r2SCAN predicts that Br_i migration in ditantalum nitride (#162) (highest saddle point for diffusion in the (001) plane, Br coordinated by 6 Ta and 4 N) has an energy ħω of the lower of the two Br modes transverse to the diffusion path (frozen lattice) of 34 meV and an upper local-mode energy ħω_⊥ of bromine transverse to the path (frozen host) of 39 meV.